Calculated properties

PBE+D3(BJ) gives Sn$_{2}$PtSe$_{6}$ (tin platinum selenide) [R$\bar{3}$] (remark: doubtful: the cell and its end members may not have kept one structure) an alloy formation enthalpy from the P$\bar{3}$m1 parent compounds PtSe$_{2}$ and SnSe$_{2}$ of -24.77 meV atom⁻¹.